First-principles data

Calculations on hydrogen adatom on CH₃-precovered rhodium (111) (6.0 × 10¹⁴ CH₃ per cm²) (slab cell with a surface area of 1.01 nm²) with rev-vdW-DF2 (remark: the search may have missed a lower arrangement of the layer) yield a shortest adsorbate-to-substrate H–Rh bond distance of 1.84 Å.